ordered CdS$_{0.5}$Se$_{0.5}$, ultrathin sheet | PBEsol (remark: doubtful) | E$_{vac}$ − E$_{CBM}$ 4.58 eV
CrRh$_{3}$ in Pm$\bar{3}$m, biaxially strained by +2% in the (001) plane | mBEEF | computed VBM–CBM gap 0.00 eV
In6C3N2 in R-3m | MACE-MPA-0 (machine-learned potential) (remark: without LO-TO splitting) | highest phonon wavenumber at q = 0 (without LO–TO splitting) 501 1/cm
ReVS2Se2 in P-6m2 | rVV10 | net magnetic moment μ 0.04 μ_B/atom
Hf$_{2}$MnNi$_{3}$ in R$\bar{3}$m | PET-OMat-S (machine-learned potential) (remark: without LO-TO splitting) | highest phonon wavenumber at q = 0 (without LO–TO splitting) 324 1/cm
AsLiSSe in Cm, under biaxial strain of +1% in the (100) plane, other dimensions fixed | r2SCAN | strong-absorption onset (α = 10 μm⁻¹) 0.852 eV | reflectivity at 589 nm 37.43 % | n(589 nm) 3.082 | optical extinction coefficient at a wavelength of 589 nm 1.744 | n(193 nm) 2.167 | optical extinction coefficient at a wavelength of 193 nm 1.490
InN$_{2}$STi$_{4}$ in P$\bar{6}$m2 | r2SCAN+SOC (remark: doubtful: it includes the strain energy of another functional's geometry) | ΔE$_{f}$ -1.50 eV atom⁻¹
CoHf$_{3}$Sb$_{2}$Ti$_{3}$ in P$\bar{6}$2m | PBEsol | lowest optical phonon frequency at Γ (imaginary shown as negative) 89.55 1/cm
BiK$_{4}$Na$_{2}$P in P$\bar{6}$m2 | HSE06 | m$_{e}$* 0.11 m0
arsenic pentachloride in C2/m | rev-vdW-DF2 (remark: doubtful) | harmonic average of the effective mass of holes over crystal directions 2.320 m0
Ti2AuAl in I4/mmm | SCAN+rVV10 | ΔE$_{f}$ -0.64 eV atom⁻¹
CrMnPt6 in P4/mmm | rMS-RPBEl | net magnetic moment μ 0.87 μ_B/atom
O$_{12}$PbSnSr$_{8}$ in R$\bar{3}$ | r2SCAN | median of the optical transition energies 8.695 eV
As$_{3}$Ga$_{7}$N$_{3}$Sb in Imm2, uniaxial [100] strain of -1% | r2SCAN | elastic strain energy 0.836 meV/atom | uniaxial normal stress (compression negative) -1.364 GPa
Zn6MnO8 in Fm-3m | MACE-MPA-0 (machine-learned potential) | longitudinal sound speed in the polycrystalline material 6.237 km s⁻¹ | isotropic aggregate V$_{S}$ 2.977 km s⁻¹ | θ$_{D}$ from elastic constants 452.6 K
Al$_{2}$CaTe$_{4}$ in I422, under biaxial strain of +3% in the (110) plane, other dimensions fixed | LMBJ | computed E$_{g}$ (direct) 1.897 eV